DFT results

NbGaSrBaO6 [R-3m], (2,2) superlattice
functional: DFT (r2SCAN)
cell volume per atom: 12.7 Å3/atom

ZrSnSi2O8 [P2/c], 2 + 2 superlattice
functional: MACE-MPA-0+D3(BJ) (machine-learned potential)
cell volume per atom: 10.0 Å3/atom

GaLaTeSe [Pm], (4,4) superlattice
functional: DFT (r2SCAN)
cell volume per atom: 27.5 Å3/atom

Ti2LiNaS4 [P2/m], (1,1) superlattice
functional: DFT (r2SCAN)
cell volume per atom: 17.1 Å3/atom

Hf2CoSb [P21/m]
functional: DFT (r2SCAN)
cell volume per atom: 19.2 Å3/atom

TaZrC2 [R-3m], (2,2) superlattice
functional: PET-OMAD-S (machine-learned potential)
cell volume per atom: 11.7 Å3/atom

NiFeTa3 [Cmmm], (1,1) superlattice
functional: DFT (r2SCAN)
remark: doubtful
cell volume per atom: 15.3 Å3/atom

NbZrCN [Pmma]
functional: DFT (r2SCAN)
cell volume per atom: 11.7 Å3/atom

IrAgCo6Ta2Nb2 [R3m], (1,1) superlattice
functional: MACE-MPA-0 (machine-learned potential)
cell volume per atom: 13.7 Å3/atom

SnCa6GeO2 [Pmma], (2,2) superlattice
functional: hybrid DFT (HSE06)
cell volume per atom: 21.8 Å3/atom

Ti4InPb [C2/m], 2 + 2 superlattice
functional: DFT (r2SCAN)
cell volume per atom: 18.8 Å3/atom

Ir2LiSi [Fm-3m]
functional: DFT (r2SCAN)
cell volume per atom: 12.0 Å3/atom

PbIr3Ca2 [R-3m]
functional: MACE-MPA-0 (machine-learned potential)
cell volume per atom: 20.0 Å3/atom

WNi4CoFe2 [P4/mmm], (1,1) superlattice
functional: EAM (force field)
cell volume per atom: 11.5 Å3/atom

MoWAsPBr2 [P3m1], (2,2) superlattice
functional: r2SCAN+D3(BJ)
cell volume per atom: 19.8 Å3/atom

NbRuCo [P63/mmc]
functional: DFT (r2SCAN)
cell volume per atom: 13.6 Å3/atom